crystal  case  functional  remark  outward kinetic energy of the emitted hydrogen atom far from the surface, estimated for a recoil of 3.259 eV [eV]  outward kinetic energy of the emitted hydrogen atom far from the surface, estimated for a recoil of 4.679 eV [eV]
initially bare Ge(100), with buckled dimers (p(2×2)), then modified (added HF: 0.8 per nm²)  recoil ejection of H from the surface, kick along the outward normal to the H atom, which has 1 H-Ge bond to the surface and lies 0.14 Å below the highest atom, 1.28 nm² cell at 0 K  r2SCAN molecular dynamics  not checked against measurements  0.08  1.52